First-principles data

Task: estimate the r2SCAN+rVV10 result for a surface O atom (bonded to Si; 2.8 Å below the adsorbate-free surface's top heavy atom) beside adsorbed atomic F on silanol-terminated SiO2 (α-cristobalite, (101) face) with 4.9 single ≡Si–OH sites per nm² (adsorption density 0.61 nm⁻²) (remark: at best metastable, as a reacted form is lower; a bond of the surface opens).
Answer: bond length O-Si 1.64 Å